Computed values

* (10-1)-oriented PtAuS$_2$O$_8$ surface (C2/m), terminated by O over 3 O, from the bulk band edges: r²SCAN valence band maximum below the vacuum level 7.4 eV